Positive charge carriers (holes) in monoclinic TlKO (space group C2/m, No. 12) was studied in r2SCAN + spin-orbit coupling, where its Seebeck coefficient at 600 K and a carrier concentration of 1e+18 cm⁻³ equals 720 μV K⁻¹, its Seebeck coefficient at 600 K and a carrier concentration of 1e+19 cm⁻³ equals 522 μV K⁻¹, its Seebeck coefficient at 600 K and a carrier concentration of 1e+20 cm⁻³ equals 326 μV K⁻¹ and its Seebeck coefficient at 600 K and a carrier concentration of 1e+21 cm⁻³ equals 145 μV K⁻¹.
Within r2SCAN+U, orthorhombic Fe2O3 (space group Pna21, No. 33) (evaluated at temperature T = 600 K) is found to have a median mean free path of heat carriers of 11 nm, a median group velocity v_g of the heat carriers of 3.2 km s⁻¹ and a median lifetime of heat-carrying phonons of 3.5 ps.
monoclinic C7H7CoNO6 (space group C2/c, No. 15) was studied in r2SCAN+rVV10, where its r.m.s. amplitude of vibration of oxygen parallel to the a axis at 298 K equals 0.127 Å, its square root of the b-axis mean-square displacement of O at 298 K equals 0.123 Å and its O c-axis RMS displacement at 298 K equals 0.177 Å.
Within r2SCAN, monoclinic Zr4N3 (space group C2/m, No. 12) is found to have an average on-site force constant of Zr of 227 N/m and an average on-site force constant of N of 193 N/m.